Calculated properties

We ran r2SCAN on Au6Pd5Mn (Cmmm) and found that its number of 3d electrons per manganese atom in filled states is 5.4, its mean energy of the filled manganese 3d states measured from the Fermi level is -3.39 eV, its number of 4d electrons per palladium atom in filled states is 9.4, its mean energy of the filled palladium 4d states measured from the Fermi level is -2.23 eV, its number of 5d electrons per gold atom in filled states is 9.7 and its mean energy of the filled gold 5d states measured from the Fermi level is -4.32 eV. When Ir3Y2Si4 (Cmce) is calculated with r2SCAN, the number of 4d electrons per yttrium atom in filled states is 2.3, the mean energy of the filled yttrium 4d states measured from the Fermi level is -3.11 eV, the number of 5d electrons per iridium atom in filled states is 8.1, the mean energy of the filled iridium 5d states measured from the Fermi level is -3.49 eV, the number of 3p electrons per silicon atom in filled states is 2.8 and the mean energy of the filled silicon 3p states measured from the Fermi level is -4.02 eV. When LaAg2Sn2 (P21/m) is calculated with r2SCAN, the number of 5s electrons per tin atom in filled states is 1.5, the mean energy of the filled tin 5s states measured from the Fermi level is -7.49 eV, the number of 5p electrons per tin atom in filled states is 3.0 and the mean energy of the filled tin 5p states measured from the Fermi level is -2.69 eV. When NpCa2Tl3Se6 (C2/m) is calculated with r2SCAN+rVV10, the number of 6s electrons per thallium atom in filled states is 1.9, the Tl 6s-band center vs. VBM (occupied states) is -4.48 eV, the number of 6p electrons per thallium atom in filled states is 1.0, the number of 6d electrons per neptunium atom in filled states is 2.6, the number of 5f electrons per neptunium atom in filled states is 3.9 and the Np 5f-band center vs. VBM (occupied states) is -1.30 eV. We ran r2SCAN on Al2Au10Ba (Fmmm) and found that its number of 5p electrons per barium atom in filled states is 6.0, its mean energy of the filled barium 5p states measured from the Fermi level is -13.60 eV, its number of 5d electrons per gold atom in filled states is 9.7, its mean energy of the filled gold 5d states measured from the Fermi level is -4.71 eV, its number of 3p electrons per aluminum atom in filled states is 2.6 and its mean energy of the filled aluminum 3p states measured from the Fermi level is -4.66 eV. We ran r2SCAN on YScRh4Ga2 (P4/mmm) and found that its number of 4d electrons per yttrium atom in filled states is 2.2, its mean energy of the filled yttrium 4d states measured from the Fermi level is -3.31 eV, its number of 3d electrons per scandium atom in filled states is 1.8, its mean energy of the filled scandium 3d states measured from the Fermi level is -2.94 eV, its number of 4d electrons per rhodium atom in filled states is 8.4 and its mean energy of the filled rhodium 4d states measured from the Fermi level is -2.85 eV. When TiNpS3 (Pnma) is calculated with r2SCAN, the number of 6d electrons per neptunium atom in filled states is 2.0, the number of 5f electrons per neptunium atom in filled states is 4.2, the mean energy of the filled neptunium 5f states measured from the Fermi level is -0.92 eV, the number of 3d electrons per titanium atom in filled states is 2.7, the mean energy of the filled titanium 3d states measured from the Fermi level is -2.97 eV and the number of 3p electrons per sulfur atom in filled states is 4.6. We ran r2SCAN on Sn5Ni3Ca2 (Ibam) and found that its number of 3d electrons per nickel atom in filled states is 9.0, its mean energy of the filled nickel 3d states measured from the Fermi level is -1.91 eV, its number of 5s electrons per tin atom in filled states is 1.5, its mean energy of the filled tin 5s states measured from the Fermi level is -7.61 eV, its number of 5p electrons per tin atom in filled states is 3.1 and its mean energy of the filled tin 5p states measured from the Fermi level is -3.13 eV. When Pd8Ga2Sn (Immm) is calculated with r2SCAN, the number of 5s electrons per tin atom in filled states is 1.3, the mean energy of the filled tin 5s states measured from the Fermi level is -8.19 eV, the number of 5p electrons per tin atom in filled states is 2.4 and the mean energy of the filled tin 5p states measured from the Fermi level is -4.27 eV. When RhMoV (P4/nmm) is calculated with r2SCAN, the number of 3d electrons per vanadium atom in filled states is 3.8, the mean energy of the filled vanadium 3d states measured from the Fermi level is -2.39 eV, the number of 4d electrons per molybdenum atom in filled states is 5.2, the mean energy of the filled molybdenum 4d states measured from the Fermi level is -2.67 eV, the number of 4d electrons per rhodium atom in filled states is 8.3 and the mean energy of the filled rhodium 4d states measured from the Fermi level is -3.15 eV. We ran r2SCAN+U+rVV10 on MnCuCsBr6 (P1) and found that its number of 5p electrons per cesium atom in filled states is 6.0, its Cs 5p-band center vs. VBM (occupied states) is -6.99 eV, its number of 3d electrons per copper atom in filled states is 9.5, its Cu 3d-band center vs. VBM (occupied states) is -3.35 eV, its number of 3d electrons per manganese atom in filled states is 5.1 and its Mn 3d-band center vs. VBM (occupied states) is -3.95 eV. When Pb2HgMg6 (P-62m) is calculated with r2SCAN, the number of 5d electrons per mercury atom in filled states is 9.9, the mean energy of the filled mercury 5d states measured from the Fermi level is -8.20 eV, the number of 6s electrons per lead atom in filled states is 1.9, the mean energy of the filled lead 6s states measured from the Fermi level is -8.99 eV, the number of 6p electrons per lead atom in filled states is 4.2 and the mean energy of the filled lead 6p states measured from the Fermi level is -2.54 eV. We ran r2SCAN on In3S4 (Fd-3m) and found that its number of 5s electrons per indium atom in filled states is 1.1, its mean energy of the filled indium 5s states measured from the Fermi level is -7.07 eV, its number of 5p electrons per indium atom in filled states is 1.5, its number of 3p electrons per sulfur atom in filled states is 4.6 and its mean energy of the filled sulfur 3p states measured from the Fermi level is -4.52 eV. We ran r2SCAN on SnCuPt2 (P4/mmm) and found that its number of 5d electrons per platinum atom in filled states is 9.1, its mean energy of the filled platinum 5d states measured from the Fermi level is -3.78 eV, its number of 3d electrons per copper atom in filled states is 9.8, its mean energy of the filled copper 3d states measured from the Fermi level is -2.86 eV, its number of 5s electrons per tin atom in filled states is 1.4 and its mean energy of the filled tin 5s states measured from the Fermi level is -8.64 eV. We ran r2SCAN on MnNiPdAu (I-4m2) and found that its number of 5d electrons per gold atom in filled states is 9.7 and its mean energy of the filled gold 5d states measured from the Fermi level is -5.02 eV. We ran r2SCAN+rVV10 on YCu2Sb2O4S2 (I4/mmm) and found that its number of 5p electrons per antimony atom in filled states is 1.5, its mean energy of the filled antimony 5p states measured from the Fermi level is -5.20 eV, its number of 2p electrons per oxygen atom in filled states is 5.0, its mean energy of the filled oxygen 2p states measured from the Fermi level is -4.62 eV, its number of 3p electrons per sulfur atom in filled states is 4.9 and its mean energy of the filled sulfur 3p states measured from the Fermi level is -3.55 eV. When indium tantalate (C2/m) is calculated with r2SCAN, the number of 2p electrons per oxygen atom in filled states is 4.9 and the O 2p-band center vs. VBM (occupied states) is -2.15 eV. We ran r2SCAN on SnP2O7 (P21/c) and found that its number of 2p electrons per oxygen atom in filled states is 5.0 and its O 2p-band center vs. VBM (occupied states) is -2.69 eV. We ran r2SCAN on AlLa3 (Pmmn) and found that its number of 5d electrons per lanthanum atom in filled states is 2.3, its mean energy of the filled lanthanum 5d states measured from the Fermi level is -1.18 eV, its number of 4f electrons per lanthanum atom in filled states is 0.1, its mean energy of the filled lanthanum 4f states measured from the Fermi level is -0.80 eV, its number of 3p electrons per aluminum atom in filled states is 2.0 and its mean energy of the filled aluminum 3p states measured from the Fermi level is -1.39 eV. When MnHfAs2 (P-3m1) is calculated with r2SCAN, the number of 5d electrons per hafnium atom in filled states is 3.1, the number of 3d electrons per manganese atom in filled states is 5.4, the mean energy of the filled manganese 3d states measured from the Fermi level is -3.64 eV, the number of 4s electrons per arsenic atom in filled states is 1.6, the mean energy of the filled arsenic 4s states measured from the Fermi level is -11.66 eV and the number of 4p electrons per arsenic atom in filled states is 4.0. When LaSr2SbO6 (R-3) is calculated with r2SCAN, the number of 5p electrons per antimony atom in filled states is 1.1, the Sb 5p-band center vs. VBM (occupied states) is -3.66 eV, the number of 2p electrons per oxygen atom in filled states is 5.1 and the O 2p-band center vs. VBM (occupied states) is -1.43 eV. When K3PbPu3S8 (R-3m) is calculated with r2SCAN+rVV10, the number of 5f electrons per plutonium atom in filled states is 5.1, the mean energy of the filled plutonium 5f states measured from the Fermi level is -1.61 eV, the number of 3p electrons per sulfur atom in filled states is 4.6 and the mean energy of the filled sulfur 3p states measured from the Fermi level is -2.55 eV. We ran r2SCAN on CaAu4Zn2Ga (R-3m) and found that its number of 4p electrons per gallium atom in filled states is 2.7 and its mean energy of the filled gallium 4p states measured from the Fermi level is -4.31 eV. When CsHF3 (P2_1/c) is calculated with r2SCAN, the number of 5p electrons per cesium atom in filled states is 6.0, the Cs 5p-band center vs. VBM (occupied states) is -4.10 eV, the number of 1s electrons per hydrogen atom in filled states is 0.3, the H 1s-band center vs. VBM (occupied states) is -4.79 eV, the number of 2p electrons per fluorine atom in filled states is 5.5 and the F 2p-band center vs. VBM (occupied states) is -1.60 eV.